Computed values

Task: estimate the RPBE//r2SCAN+rVV10 result for the etch step (*O)3Si(OH) + H2O(g) → (*O)2Si(OH)2 + *OH (H2O breaking the Si-O back bond) on a-SiO₂ (1.4 free OH nm⁻²) (at the silicon atom originally bound to oxygen at 1.62, 1.63, 1.65 and 1.66 Å, with the 1.66 Å bond being cleaved, 1.45 nm² slab model) (remark: r2SCAN+rVV10 missed its lab check on barriers; one patch of a glass that a learned potential made; one site of one small amorphous model; the surface is metastable, as it has a lower form).
Answer: E_act (adsorbed reactants → TS) 0.56 eV, relative TS energy (separated reactants = 0) 0.48 eV and E_a,rev 1.45 eV

Q: What does PBE0-D3(BJ) on r2SCAN+rVV10 geometries give for the reaction Y-O + NH3 → Y-NH2 + H-O of one molecule with one Y-O bond in Y₂Si₂O₇ (amorphous) (at the bond with the lowest TS energy found) (remark: barely checked against measurements; a learned potential made the glass; probably about 0.2 eV too low, to judge by coupled cluster on molecules; the search is unsure in glasses with a metal; the attacked bond doesn't fully break)?
A: The activation barrier ΔE‡ referenced to the molecule's most stable precursor state at the bond is 0.62 eV.

Task: estimate the RPBE//r2SCAN+rVV10 result for the reaction GaCH3(g) + H* → GaH(CH3)* (insertion in a surface bond) at a surface Ge atom on H-covered Ge(001)-2×1 (2.56 nm² cell) (remark: not checked against measurements; a lower path may exist).
Answer: barrier height referenced to the adsorbed state 0.56 eV, saddle-point energy relative to the separated reactants 0.55 eV and E_a,rev 1.37 eV

Q: What does RPBE//r2SCAN+rVV10 give for the ligand transfer F* + WCl6 → Cl* + WFCl5, which hands Cl to a top Li atom (originally bonded to 5 F) on LiF(100) (1.18 nm² cell) (remark: r2SCAN+rVV10 missed its lab check on barriers; a higher saddle may lie on the way; a lower path may exist)?
A: The E(TS) − E(adsorbed state) is 1.50 eV, the transition-state energy vs. reactants at infinite separation is 1.78 eV, the activation energy of the reverse reaction, measured from the adsorbed products is 1.32 eV and the overall barrier including desorption (largest rise from any state to a later one) is 1.78 eV.

Task: estimate the HSE06-D3(BJ)//r2SCAN+rVV10 result for the etch step Cl2(g) → Cl (held as an anion, near the surface but with no covalent bond to it) + Cl (on a further Ge and a further Si), with the surface's Ge-Si parted (the first reaction of Cl2 near the Si-Ge back bond of (*Ge)2(*GeCl)SiCl) on Cl/Si₀.₅Ge₀.₅(100)-(2×1) at a coverage of one Cl on each dimer atom (near the site: one Ge that starts bonded to Si at 2.38, Ge at 2.44, Ge at 2.44 and Ge at 2.45 Å, 1.22 nm² cell) (remark: r2SCAN+rVV10 missed its lab check on barriers; another bond may react more easily; one random arrangement of the alloy).
Answer: E_act (adsorbed reactants → TS) 0.69 eV, relative TS energy (separated reactants = 0) 0.48 eV, E_a,rev 0.54 eV and overall E_a (max. rise from any state to a later state) 0.69 eV

Task: estimate the r2SCAN+rVV10 result for the ligand transfer F* + AlCl(CH3)2 → Cl* + AlF(CH3)2, which hands Cl to a top Sc atom (originally bonded to 5 F; already with 2 Cl in place of as many F) on (100) ScF₃ at the fivefold site (cell area 1.62 nm²) (remark: this method missed its lab check on barriers; a lower path may exist; other bonds change too; the barrier may be largely the molecule's release from another site).
Answer: E(TS) − E(adsorbed state) 1.61 eV, transition-state energy vs. reactants at infinite separation -0.78 eV, activation energy of the reverse reaction, measured from the adsorbed products 0.94 eV and overall barrier including desorption (largest rise from any state to a later one) 2.10 eV

Q: What does RPBE//r2SCAN+rVV10 give for the reaction O-H* + Si3H8 → O-SiH2(SiH3)* + SiH4 (first ligand exchange) on hydroxylated m-HfO₂(-111) (2.3 terminal OH nm⁻², 2.3 bridging OH nm⁻²) (simulation cell of area 1.31 nm²) (remark: r2SCAN+rVV10 missed its lab check on barriers)?
A: The E_act (adsorbed reactants → TS) is 0.97 eV, the relative energy of the TS (separated reactants = 0) is 1.27 eV, the reverse barrier height measured from the adsorbed product state is 1.52 eV and the overall energy barrier including desorption (largest rise from any state to a subsequent one) is 1.27 eV.

Q: What does r2SCAN+rVV10 give for the reaction O-H* + GeF4 → O-GeF3* + HF (first ligand exchange) on hydroxylated α-Al2O3(0001), with 15.3 bridging OH per nm² (1.37 nm² cell) (remark: this method missed its lab check on barriers)?
A: The E_a from an intermediate is 0.54 eV, the relative energy of the TS (separated reactants = 0) is -1.14 eV and the reverse barrier, transition-state energy minus that of an intermediate is 0.36 eV.